With MACE-MPA-0 (machine-learned potential), we obtain for trigonal Al$_{2}$Ta$_{3}$HfC$_{2}$ (P3m1) a C$_{44}$ of 117.5 GPa, a Poisson's ratio ν$_{H}$ in the Hill approximation of 0.253, a longitudinal sound velocity v$_{l}$ (polycrystalline) of 5.465 km s⁻¹, an isotropic aggregate V$_{S}$ of 3.142 km s⁻¹ and a θ$_{D}$ from the mean sound velocity of 422.0 K.
Calculations on Lu2GaAlO6 (R3) with MACE-MPA-0 (machine-learned potential) yield a C$_{44}$ of 74.68 GPa.